[HSE] calcium scandate (CaSc2O4) (Pnma): calculated direct band gap = 5.22 eV, calculated E_g (with SOC) = 5.22 eV
[HSE] hureaulite (Mn5(HPO4)2(PO4)2·4H2O): calculated direct band gap = 5.08 eV
[HSE] CoMnSc2O6 (P2_1/c): calculated direct band gap = 3.02 eV
[HSE] Y4C7 (P2_1/c): calculated direct band gap = 1.23 eV, calculated E_g (with SOC) = 1.18 eV
[HSE] Na3Nd2YS6 (C2/m) (remark: 4f levels left out): calculated direct band gap = 3.41 eV
[HSE] CePu2PN5 (I4/mcm): calculated direct band gap = 0.78 eV
[HSE] Na2TlBiBr6 (R3): calculated direct band gap = 3.77 eV, calculated E_g (with SOC) = 2.54 eV, calculated smallest same-k valence-to-conduction gap with SOC = 2.55 eV
[HSE] Li2MnTiO4 (I-4m2): calculated direct band gap = 1.35 eV
[HSE] PuH2CP2O6 (C2/m): calculated direct band gap = 3.13 eV
[HSE] CsTlWS4 (P21/m): calculated direct band gap = 2.87 eV, calculated E_g (with SOC) = 2.71 eV, calculated smallest same-k valence-to-conduction gap with SOC = 2.82 eV
[r²SCAN] PbCeWO6 (P-31c): calculated direct band gap = 1.42 eV, calculated E_g (with SOC) = 1.33 eV
[HSE] La6TcO12 (R-3): calculated direct band gap = 1.67 eV
[HSE] TcP3 (Pnma): calculated direct band gap = 0.94 eV, calculated E_g (with SOC) = 0.91 eV
[HSE] Ca2U2O7 (P-1): calculated direct band gap = 2.82 eV
[HSE] C16H16O2 (P2_1/c): calculated direct band gap = 1.70 eV, calculated E_g (with SOC) = 1.54 eV
[HSE] Ti2Pt2GaSb (I-42d): calculated direct band gap = 1.42 eV, calculated E_g (with SOC) = 1.34 eV, calculated smallest same-k valence-to-conduction gap with SOC = 1.34 eV
[r²SCAN+rVV10] RbBiCuCl6 (C2): calculated direct band gap = 1.25 eV, calculated E_g (with SOC) = 1.17 eV
[HSE] Sr5Ge2N6 (C2/c): calculated direct band gap = 2.63 eV, calculated E_g (with SOC) = 2.51 eV
[HSE] BaLaGaSe4 (P2_1/m): calculated direct band gap = 2.24 eV, calculated E_g (with SOC) = 1.89 eV
[HSE] TlAuUTe3 (P21/m): calculated direct band gap = 0.43 eV
[HSE] KCa2Cd2Sb3 (Pnma): calculated direct band gap = 0.55 eV, calculated E_g (with SOC) = 0.33 eV, calculated smallest same-k valence-to-conduction gap with SOC = 0.33 eV
[HSE] UAm3O7 (Cmcm): calculated direct band gap = 2.19 eV
[HSE] Sr2La2Mn4O11 (I4/mmm): calculated direct band gap = 1.67 eV
[HSE] KNaMoO4 (P2_1/m): calculated direct band gap = 6.04 eV, calculated E_g (with SOC) = 6.02 eV
[HSE] GdNpPO (Pmc2_1): calculated direct band gap = 0.42 eV
[HSE] V(CN2)F (Cmcm): calculated direct band gap = 2.92 eV
[HSE] Ni2GeS3 (Cc): calculated direct band gap = 0.48 eV
[GW (G0W0@r²SCAN)] quartz-type BPO4 (P3121): calculated direct band gap = 11.19 eV, quasiparticle renormalization factor Z at the VBM = 0.83, Z factor at the conduction band edge = 0.87
[HSE] La3MgTi4O12 (P1): calculated direct band gap = 1.63 eV
[HSE] In3AlO6 (R-3): calculated direct band gap = 3.49 eV, calculated E_g (with SOC) = 3.34 eV
[HSE] Ag3Sb2F18 (P2_1/c): calculated direct band gap = 2.47 eV, calculated E_g (with SOC) = 2.44 eV
[r²SCAN+U] Mn2SiF8 (C2/m): calculated direct band gap = 5.04 eV